First-principles data

| Formula | Case | Method | Remark | Kinetic energy of the scattered He [eV] | Kinetic energy of reflected helium normalised to its impact energy (E/E<sub>0</sub>) [%] | Exit angle of the scattered He from the surface normal [degrees] | Scattering angle θ of reflected helium (from the direction of incidence) [degrees] |
|---|---|---|---|---|---|---|---|
| clean W(100) | one impact of a neutral 8 eV He atom, incident along the normal, on a line that passes 0.90 Å from W at the top and 1.31 Å from W 1.5 Å below the top, slab at 0 K | r2SCAN molecular dynamics | not checked against measurements; one trajectory, not a mean | 7.60 | 95.0 | 57 | 123 |